formula	case	theory	remark	result
slab of Ge(111) whose top-layer atoms are each capped with one H	etch step (*Ge)3GeH + H2O(g) + H2O(g) → (*Ge)2GeH(OH) + *GeH + H2O(g) (H2O breaking the Ge-Ge back bond, with a second H2O as the proton's relay), 1.25 nm² cell	HSE06-D3(BJ)//r²SCAN+rVV10	its k-points omit Γ, so the gap may be too wide	E_LUMO − E_vac of the slab (after the step, any gaseous product desorbed) -2.84 eV
a-Si2N2O	one H2 molecule, at one cell's bottleneck, in a ring of 5 Si and 5 N atoms, centred 2.09 Å from the nearest atom of the undisturbed glass, closest contact H to O 2.21 Å	r²SCAN+rVV10	not checked against measurements; a learned potential made the glass	E_a for permeation (highest transition state on the easiest route through the glass vs. the free gas) 1.13 eV; migration barrier from the lowest-energy site to the highest saddle point on the most favorable path through the glass 1.13 eV; zero-point vibrational energy correction to the permeation barrier height 0.18 eV
CH3CNCH3 on Si-terminated RhSi(011) in the MnP structure, indexed with b < a < c	-	rev-vdW-DF2	-	adsorbate net charge from Bader charge analysis -0.47 e; adsorbate-induced work function change, one adsorbate per 1.58 nm² -0.69 eV; highest harmonic vibrational frequency of the adsorbate 3036 1/cm
diamond cubic Si	(H_i + Au_Si) complex, charge +1, spin 1/2, about C1 symmetry, nucleus: Si with 4 Si at 2.35 to 2.36 Å, 3.78 Å from the atom with the most spin	hybrid DFT (HSE06)	the isotropic part lacks core polarization	weakest principal silicon-29 hyperfine coupling -10.3 MHz; intermediate-magnitude principal value of the ²⁹Si hyperfine tensor -10.7 MHz; silicon-29 hyperfine interaction along the principal axis of strongest coupling -23.4 MHz
Br in place of one Si atom 0.6 Å below the Si-terminated hexagonal MoSi2(10-11) surface	Br relaxes off the site	BEEF-vdW on rescaled rev-vdW-DF2 geometries	the same calculation in rev-vdW-DF2 missed its lab check on pure metals	formation energy of substitutional Br on the Si site relative to HBr(g) − 1/2 H2(g) and Si(s) -0.33 eV; impurity segregation energy, E(this site) − E(same site type 4.5 Å deep) -4.93 eV
amorphous Ga-Zn oxide (Ga:Zn = 1:2)	O atom (bonded to 2 Ga and 1 Zn; 3.38 Å from the defect) at an O vacancy holding one H (charge +1; as H on metal; the missing O was bonded to 4 Zn; nearest metals Zn at 1.8 Å, Zn at 2.0 Å, Zn at 2.5 Å, Zn at 3.0 Å and Ga at 3.0 Å)	LAK on r²SCAN geometries	such values missed their lab check; a learned potential made the glass	¹⁷O quadrupole coupling constant (C_Q) 4.59 MHz
4H-SiC	(O_i + Al_Si) complex, 4H polytype, charge 0, spin 1/2, on the quasi-cubic site of Si, about Cs symmetry, nucleus: Si with 4 C at 1.82 to 1.88 Å, 1.82 Å from the atom with the most spin, mean of 2 alike	r²SCAN on HSE06 geometries	the isotropic part lacks core polarization	isotropic hyperfine constant a(²⁹Si) 32.6 MHz; anisotropic HF interaction constant b for ²⁹Si (defined by A∥ = a + 2b) 1.03 MHz
Sn-doped SiGe (F-43m, 6.25% of Ge sites substituted, 1.5×10²¹ cm⁻³)	ordered alloy, periodic array of neutral dopants, at the undoped r2SCAN lattice, no spin-orbit coupling	LAK on r²SCAN geometries	the same calculation in HSE06 missed its lab check	theoretical Δ(E_C − E_V) on doping for the host-like band edges -0.043 eV